Simulation summary

Task: estimate the AFQMC on cohesion (against r2SCAN+rVV10) result for CsBiTe₂ (space group #166).
Answer: AFQMC correction to the cohesive energy -0.12 eV/atom

Q: What does AFQMC on cohesion (against r2SCAN) give for BaPoO₃ (space group #161)?
A: The AFQMC correction to the cohesive energy is -0.03 eV/atom.

Q: What does AFQMC on cohesion (against r2SCAN) give for B₅O₃N₃ (space group #40)?
A: The AFQMC correction to the cohesive energy is -0.09 eV/atom.

Task: estimate the AFQMC on cohesion (against r2SCAN) result for MgScZrN3 (space group Imm2).
Answer: AFQMC correction to the cohesive energy 0.05 eV/atom

Task: estimate the AFQMC on cohesion (against r2SCAN) result for ZrTiO4 (space group C2/c).
Answer: AFQMC correction to the cohesive energy 0.00 eV/atom

Q: What does AFQMC on cohesion (against r2SCAN) give for ZnMo₂O₇ (space group #1)?
A: The AFQMC correction to the cohesive energy is -0.02 eV/atom.

Task: estimate the AFQMC on cohesion (against r2SCAN+rVV10) result for 2H-WS2 (space group P63/mmc).
Answer: AFQMC correction to the cohesive energy 0.13 eV/atom

Task: estimate the AFQMC on cohesion (against r2SCAN) result for CsTlO2 (space group I-42d).
Answer: AFQMC correction to the cohesive energy 0.06 eV/atom

Task: estimate the AFQMC on cohesion (against r2SCAN) result for CsInO₂ (space group #166).
Answer: AFQMC correction to the cohesive energy 0.06 eV/atom

Q: What does AFQMC on cohesion (against r2SCAN) give for K₃HSe₂O₈ (tripotassium hydrogen diselenate) (space group #12)?
A: The AFQMC correction to the cohesive energy is 0.00 eV/atom.

Q: What does AFQMC on cohesion (against r2SCAN) give for Y2ScZrO5N (space group P-6m2)?
A: The AFQMC correction to the cohesive energy is -0.01 eV/atom.

Task: estimate the AFQMC on cohesion (against r2SCAN) result for Y₂PtZrO₆ (space group #12).
Answer: AFQMC correction to the cohesive energy 0.09 eV/atom